Q: What does LAK on r2SCAN geometries give for a Ga atom (bonded to 6 O; 2.61 Å from the defect) at interstitial H (charge -1; as a hydroxyl; nearest metals Ga at 2.4 Å, Ga at 2.6 Å, Ga at 2.8 Å, Ga at 2.8 Å and Ga at 2.9 Å) in amorphous Ga2O3 (remark: such values missed their lab check; a learned potential made the glass; metals trap two of the electrons)?
A: The NQCC C_Q for Ga-71 is 12.8 MHz.

Q: What does r²SCAN give for a Ga atom (bonded to 4 O; 3.29 Å from the defect) at interstitial H (charge -1; as a hydroxyl; nearest metals Zn at 2.4 Å, Ga at 2.4 Å, Zn at 2.4 Å, Zn at 2.7 Å and Ga at 3.1 Å) in a-InGaZnO (In:Ga:Zn = 2:1:3) (remark: such values missed their lab check; a learned potential made the glass; it may ionize in a larger cell; metals trap two of the electrons, and in HSE06 such forms are almost never as stable as charge +1; the sign means little, as η is near 1)?
A: The NQCC C_Q for Ga-71 is 7.4 MHz and the EFG asymmetry parameter η is 0.92.

Q: What does LAK on r2SCAN geometries give for a Ga atom (with a share of the trapped electrons; neighbours O at 1.86, 1.90, 2.04 and 2.17 Å; nearest metal In at 2.71 Å; 1.86 Å from the defect) at an O vacancy with one H 2.8 Å away (charge -1; as H on metal; the missing O was bonded to 2 In and 2 Ga; the metals nearest to the vacant site are In at 1.8 Å, Ga at 1.9 Å, In at 2.2 Å, Ga at 2.5 Å and Ga at 3.6 Å) in amorphous In-Ga mixed oxide with a molar In-to-Ga ratio of 2:1 (remark: such values missed their lab check; a learned potential made the glass; metals trap two of the electrons, and in HSE06 such forms are almost never as stable as charge +1; includes a lasting rearrangement of the glass)?
A: The NQCC C_Q for Ga-71 is -19.5 MHz and the EFG asymmetry parameter η is 0.77.

Task: estimate the HSE06 on r2SCAN geometries result for a Ga atom (bonded to 4 O; 3.65 Å from the defect) at an O vacancy (charge 0; the missing O was bonded to 2 Ga and 1 Zn; nearest metals Ga at 1.5 Å, Ga at 1.6 Å, Zn at 2.3 Å, Zn at 3.3 Å and Ga at 3.6 Å) in amorphous Ga-Zn mixed oxide with a molar Ga-to-Zn ratio of 1:1 (remark: such values missed their lab check; a learned potential made the glass).
Answer: NQCC C_Q for Ga-71 16.7 MHz

Task: estimate the HSE06 on r2SCAN geometries result for a Ga atom (bonded to 4 O; 3.97 Å from the defect) at interstitial H (charge +1; as a hydroxyl; nearest metals Ga at 2.4 Å, Ga at 2.4 Å, Ga at 2.6 Å, Ga at 2.9 Å and Ga at 2.9 Å) in amorphous Ga-Zn oxide (Ga:Zn = 2:1) (remark: such values missed their lab check; a learned potential made the glass; includes a lasting rearrangement of the glass).
Answer: NQCC C_Q for Ga-71 -11.3 MHz

Q: What does HSE06 on r2SCAN geometries give for a Ga atom (bonded to 5 O; 3.39 Å from the defect) at an O vacancy with two H 2.7 and 4.2 Å away (charge +2; as one H on metal and a hydroxyl; the missing O was bonded to 3 Ga; the metals nearest to the vacant site are Ga at 2.0 Å, Ga at 2.1 Å, Ga at 2.4 Å, Ga at 2.8 Å and Ga at 3.4 Å) in amorphous Ga-Zn mixed oxide with a molar Ga-to-Zn ratio of 5:1 (remark: such values missed their lab check; a learned potential made the glass)?
A: The NQCC C_Q for Ga-71 is -14.2 MHz.

Q: What does LAK on r2SCAN geometries give for a Ga atom (bonded to 4 O; 3.78 Å from the defect) at an O vacancy holding one H (charge -1; as H on metal; the missing O was bonded to 1 In and 2 Ga; nearest metals In at 1.8 Å, Ga at 2.0 Å, Ga at 2.2 Å, Ga at 3.3 Å and Ga at 3.5 Å) in amorphous In-Ga mixed oxide with a molar In-to-Ga ratio of 1:5 (remark: such values missed their lab check; a learned potential made the glass; metals trap two of the electrons, and in HSE06 such forms are almost never as stable as charge +1)?
A: The NQCC C_Q for Ga-71 is 22.4 MHz.

Task: estimate the LAK on r2SCAN geometries result for a Ga atom (bonded to 4 O; 3.49 Å from the defect) at an O vacancy (charge +2; the missing O was bonded to 1 In, 1 Ga and 1 Zn; nearest metals Ga at 2.2 Å, In at 2.5 Å, Zn at 2.6 Å, In at 3.1 Å and Ga at 3.5 Å) in a-InGaZnO (In:Ga:Zn = 3:2:1) (remark: such values missed their lab check; a learned potential made the glass).
Answer: NQCC C_Q for Ga-71 -23.5 MHz

Q: What does r²SCAN give for a Ga atom (bonded to 4 O; to 5 O without the defect; 2.60 Å from the defect) at an O vacancy with one H 3.1 Å away (charge -1; as H on metal; the missing O was bonded to 1 In, 2 Ga and 1 Zn; the metals nearest to the vacant site are Zn at 1.6 Å, In at 2.0 Å, Ga at 2.3 Å, In at 3.2 Å and Ga at 3.4 Å) in reduced-density amorphous InGaZnO4 (ρ = 5.24 g cm⁻³) (remark: such values missed their lab check; a learned potential made the glass; it may ionize in a larger cell; metals trap two of the electrons, and in HSE06 such forms are almost never as stable as charge +1; the sign means little, as η is near 1)?
A: The NQCC C_Q for Ga-71 is -20.7 MHz and the EFG asymmetry parameter η is 0.90.

Q: What does HSE06 on r2SCAN geometries give for a Ga atom (neighbours O at 1.80, 1.87, 1.89 and 1.89 Å; nearest metal Zn at 2.96 Å; 3.85 Å from the defect) at interstitial H (charge +1; as a hydroxyl; nearest metals Zn at 2.4 Å, Zn at 2.5 Å, Ga at 2.6 Å, Zn at 2.7 Å and Ga at 3.4 Å) in amorphous Ga-Zn mixed oxide with a molar Ga-to-Zn ratio of 1:2 (remark: such values missed their lab check; a learned potential made the glass; includes a lasting rearrangement of the glass)?
A: The NQCC C_Q for Ga-71 is -12.5 MHz and the EFG asymmetry parameter η is 0.86.

Q: What does LAK on r2SCAN geometries give for a Ga atom (bonded to 5 O; 2.37 Å from the defect) at interstitial H (charge -1; as H on metal; nearest metals Zn at 1.7 Å, Zn at 1.9 Å, In at 2.3 Å, Ga at 2.4 Å and Zn at 3.1 Å) in a-InGaZnO (In:Ga:Zn = 5:1:3) (remark: such values missed their lab check; a learned potential made the glass; usually not the lowest form at this charge)?
A: The NQCC C_Q for Ga-71 is 21.4 MHz.

Q: What does r²SCAN give for a Ga atom (bonded to 4 O; 3.93 Å from the defect) at interstitial H (charge +1; as a hydroxyl; nearest metals Ga at 2.4 Å, Ga at 2.4 Å, Zn at 2.4 Å, Ga at 2.8 Å and Zn at 3.1 Å) in a-InGaZnO (In:Ga:Zn = 1:4:1) (remark: such values missed their lab check; a learned potential made the glass)?
A: The NQCC C_Q for Ga-71 is 15.8 MHz and the EFG asymmetry parameter η is 0.75.

Q: What does r²SCAN give for a Ga atom (bonded to 4 O at 1.80 to 1.91 Å) in amorphous In-Ga mixed oxide with a molar In-to-Ga ratio of 1:1 (defect-free, quenched sample 8) (remark: such values missed their lab check; a learned potential made the glass; the sign means little, as η is near 1)?
A: The NQCC C_Q for Ga-71 is -16.2 MHz and the EFG asymmetry parameter η is 0.92.

Q: What does HSE06 on r2SCAN geometries give for a Ga atom (bonded to 6 O; to 5 O without the defect; 3.86 Å from the defect) at interstitial H (charge -1; as H on metal; nearest metals Ga at 1.5 Å, Ga at 1.9 Å, Ga at 2.8 Å, In at 3.0 Å and Ga at 3.1 Å) in amorphous In-Ga mixed oxide with a molar In-to-Ga ratio of 1:2 (remark: such values missed their lab check; a learned potential made the glass; usually not the lowest form at this charge)?
A: The NQCC C_Q for Ga-71 is 8.1 MHz.

Q: What does HSE06 on r2SCAN geometries give for a Ga atom (bonded to 4 O at 1.86 to 1.88 Å) in a-InGaZnO (In:Ga:Zn = 1:2:1) (defect-free, quenched sample 7) (remark: such values missed their lab check; a learned potential made the glass)?
A: The NQCC C_Q for Ga-71 is 13.7 MHz.

Task: estimate the LAK on r2SCAN geometries result for a Ga atom (bonded to 4 O; to 5 O without the defect; 2.13 Å from the defect) at interstitial H (charge -1; as a hydroxyl; nearest metals Ga at 2.1 Å, Ga at 2.3 Å, In at 2.4 Å, Zn at 2.7 Å and Zn at 3.2 Å) in a-InGaZnO (In:Ga:Zn = 2:3:1) (remark: such values missed their lab check; a learned potential made the glass; the structure isn't a minimum in HSE06; metals trap two of the electrons, and in HSE06 such forms are almost never as stable as charge +1).
Answer: NQCC C_Q for Ga-71 23.6 MHz